Pt₂Ta (Immm) was studied in r²SCAN, where its density equals 20.03 g/cm³, its energy above competing phases equals 18 meV/atom, its cohesive energy equals 7.20 eV/atom and its states at Fermi level equals 0.50 per eV per atom.